DFT results

thermal ALD of TiSi2 on Si-terminated C54-TiSi2(111) from Ti(N(CH3)2)3Cp, then SiHCl3, then H2, doses: 10 Pa for 2 s then 100 Pa for 10 s then 100 Pa for 10 s, with 5 s purges by a mean-field microkinetic model on rev-vdW-DF2 (worse than guessing on published processes) (remark: this model missed its lab check; the model has no sink for the precursor's carbon, so any that stays limits growth; saturation is unsure, as dense layers rebuild the surface; etching, with solid C favoured; that may be false, as this functional puts deposition too far uphill; the amount may depend on the film's assumed reach) → net growth per cycle (GPC) of Si at 300 °C -10 atoms/nm², net growth per cycle (GPC) of Ti at 300 °C -5.0 atoms/nm², net growth per cycle (GPC) of Si at 400 °C -10 atoms/nm², net growth per cycle (GPC) of Ti at 400 °C -5.0 atoms/nm²